DFT results

| Compound | Symmetry | System | Method | Result |
|---|---|---|---|---|
| Nb2Se5 | Cmmm, #65 | - | SevenNet-l3i5 (machine-learned potential) | lowest ω_opt(Γ) (< 0 if imaginary) -71.57 cm^-1 |
| Nb8C3N5 | Amm2, #38 | ε_[010] = +2.25%, uniaxial | GGA-PBEsol | mean atomic volume 11.0 Å^3/atom |